Al6GaBAs8 [P3m1] | GFN1-xTB (tight binding) (remark: doubtful: the cell and its end members may not have kept one structure) | alloy formation enthalpy from the P3m1 parent compounds Al3GaAs4 and Al3BAs4: 10.15 meV per atom